First-principles data

Crystal, Symmetry, Theory, Remark, Enthalpy of formation [eV per atom]
Rb2AgAuH6, I4/mmm, WC, doubtful: it includes the strain energy of another functional's geometry, -0.12
orthorhombic WSiGe, "Amm2, orthorhombic", DFT-r2SCAN, -, 0.21
tetragonal Sc4PdAg3, "P4/mmm, tetragonal", DFT-PBEsol, -, -0.45
hexagonal Y3Pd2Sn3, "P-62m, hexagonal", DFT-HSE06, doubtful: it includes the strain energy of another functional's geometry, -0.97